DFT results

Q: What does HSE06+D3 give for Pt$_{3}$SeS$_{5}$ (space group #8)?
A: The calculated direct gap E$_{g}$,dir is 1.552 eV and the orientationally averaged effective hole mass (harmonic average) is 1.061 m₀.

Task: estimate the HSE06+D3 result for a 2D sheet of Sn$_{3}$S$_{4}$Se$_{2}$ (space group #146) (1-layer-thick film).
Answer: calculated direct gap E$_{g}$,dir 2.417 eV

Q: What does LDA give for a 2D sheet of cobalt(III) chloride (space group #12) (2L)?
A: The calculated direct gap E$_{g}$,dir is 0.910 eV.

Q: What does HSE06 give for the (100) surface of RbO4Br (space group Pnma) (9.4 Å film)?
A: The calculated direct gap E$_{g}$,dir is 5.806 eV.

Task: estimate the r²SCAN+D3(BJ) result for a 2D sheet of La$_{2}$SeF$_{2}$Cl$_{2}$ (space group #166) (2L).
Answer: calculated direct gap E$_{g}$,dir 3.074 eV

Task: estimate the HSE06 result for the (110) surface of MgCdTe2 (space group Pmc21) (15.8 Å film).
Answer: calculated direct gap E$_{g}$,dir 2.542 eV

Task: estimate the HISS+SOC result for a 2D sheet of La$_{2}$PbI$_{2}$ (space group #164) (1-layer-thick film).
Answer: calculated direct gap E$_{g}$,dir 0.764 eV and orientationally averaged effective hole mass (harmonic average) 0.348 m₀

Task: estimate the GW (G0W0@r²SCAN) result for gamma-indium monoselenide (space group #160).
Answer: calculated direct gap E$_{g}$,dir 1.380 eV
As measured, it has a smallest direct gap of 1.35 eV (rhombohedral).

Q: What does HSE06 give for In$_{3}$Ga$_{2}$PAs$_{4}$(010) (space group #8) (t$_{film}$ = 4.2 Å)?
A: The calculated direct gap E$_{g}$,dir is 2.426 eV.

Task: estimate the HSE06 result for a (11-20)-oriented film of ScInS$_{2}$ (around 7 Å in thickness, indices relative to the ordered structure's axes, outermost S exchanged for O).
Answer: calculated direct gap E$_{g}$,dir 2.135 eV

Task: estimate the HSE06 result for In$_{3}$Al$_{2}$AsSb$_{4}$(100) (space group #5) (t$_{film}$ = 19.8 Å).
Answer: calculated direct gap E$_{g}$,dir 1.304 eV

Q: What does vdW-DF3-opt1 give for the (11-20) surface of BaBePH (space group P3m1) (13.9 Å film)?
A: The calculated direct gap E$_{g}$,dir is 1.767 eV.

Task: estimate the PBEsol result for B$_{2}$NP(100) (space group #31) (t$_{film}$ = 10.0 Å).
Answer: calculated direct gap E$_{g}$,dir 1.724 eV

Q: What does HSEsol give for Al$_{3}$PAsSb (space group #20)?
A: The calculated direct gap E$_{g}$,dir is 1.760 eV.

Q: What does HSE06+D3 give for a sheet of TiSnSe4 (space group P2/c) (1 layer)?
A: The calculated direct gap E$_{g}$,dir is 1.089 eV.

Task: estimate the r²SCAN-L result for a (110)-oriented film of magnesium metagermanate (thickness ≈ 8 Å).
Answer: calculated direct gap E$_{g}$,dir 2.219 eV

Q: What does HSE06 give for a (010)-oriented film of K$_{2}$NaGaAs$_{2}$ (thickness ≈ 7 Å)?
A: The calculated direct gap E$_{g}$,dir is 1.266 eV.

Q: What does HSE06 give for ytterbium(II) bromide(010) (space group #60) (t$_{film}$ = 8.1 Å)?
A: The calculated direct gap E$_{g}$,dir is 3.054 eV.

Task: estimate the HISS+SOC result for In$_{3}$Ga$_{2}$P$_{2}$Sb$_{3}$ (space group #160) (remark: doubtful: the k-points may have missed a band edge, or a crossing of bands).
Answer: calculated direct gap E$_{g}$,dir 0.162 eV

Q: What does HISS give for BaAgBiTe$_{3}$(010) (space group #11) (t$_{film}$ = 4.5 Å)?
A: The calculated direct gap E$_{g}$,dir is 2.202 eV.

Q: What does HISS+SOC give for Sr$_{2}$OTe(110) (space group #63) (t$_{film}$ = 4.1 Å)?
A: The calculated direct gap E$_{g}$,dir is 2.718 eV.

Q: What does HSE06 give for MgCd$_{4}$SeTe$_{4}$(010) (space group #8) (t$_{film}$ = 9.1 Å)?
A: The calculated direct gap E$_{g}$,dir is 2.384 eV.

Q: What does HSE06+D3 give for TiPtSe$_{4}$ (space group #12)?
A: The calculated direct gap E$_{g}$,dir is 1.136 eV.

Q: What does HSE06 give for TiSiO4 (space group P-421m)?
A: The calculated direct gap E$_{g}$,dir is 3.399 eV and the orientationally averaged effective hole mass (harmonic average) is 1.823 m₀.

Task: estimate the PBEsol result for YCuO$_{3}$(100) (space group #62) (t$_{film}$ = 12.4 Å).
Answer: calculated direct gap E$_{g}$,dir 0.196 eV

Q: What does HSE06 give for a (110)-oriented film of CdSiSb$_{2}$ (around 9 Å in thickness, indices relative to the ordered structure's axes, outermost Sb exchanged for Bi)?
A: The calculated direct gap E$_{g}$,dir is 0.796 eV.

Task: estimate the PBEsol result for K$_{4}$AgCl$_{5}$(100) (space group #79) (t$_{film}$ = 4.8 Å).
Answer: calculated direct gap E$_{g}$,dir 3.453 eV

Q: What does PBEsol give for CsHSe (space group P21/m)?
A: The calculated direct gap E$_{g}$,dir is 2.625 eV.

Task: estimate the HSE12s result for the (110) surface of Rb2MgCdF6 (space group Fm-3m) (6.0 Å film).
Answer: calculated direct gap E$_{g}$,dir 5.821 eV

Q: What does HSE06+D3 give for a 2D sheet of Sc$_{2}$O$_{2}$ClBr (space group #25) (1-layer-thick film)?
A: The calculated direct gap E$_{g}$,dir is 5.014 eV and the orientationally averaged effective hole mass (harmonic average) is 1.053 m₀.

Task: estimate the HSE06 result for a Tl2HgSnTe4(100) slab (space group I-42m, no. 121) (16.8 Å thick layer).
Answer: calculated direct gap E$_{g}$,dir 1.310 eV

Q: What does HSE12s give for InB$_{3}$N$_{4}$(11-20) (space group #156) (t$_{film}$ = 5.5 Å) (remark: doubtful: the cells may differ in a second way, such as a distortion that only some of them made, so their differences needn't come from the stated change)?
A: The calculated direct gap E$_{g}$,dir is 2.001 eV.